Calculated properties

1. regular Si-Si bond with added 2 H near the interface of SiO2 on relaxed Si0.25Ge0.75(001), 0.7 Å into the Si0.25Ge0.75 from interface 2: TASK (remark: one site in one model; shallow levels aren't counted) stable charge state q for EF anywhere in the Si0.25Ge0.75 band gap 0.00 e